Calculated properties

atomic Ir adsorbed on Ir(211) precovered with 7.3 CO per nm², 1.09 nm² of surface per periodic cell by rev-vdW-DF2 (remark: the layer has a lower arrangement that the search missed) → shortest adsorbate-surface Ir-Ir bond length 2.54 Å